r2SCAN+rVV10 gives one K atom on free-standing monolayer h-BN with a single B vacancy whose 3 rim atoms are replaced by O (at the transition state for passing through) a closest K–N distance of 2.72 Å and a structural deformation energy of the sheet of 4.85 eV.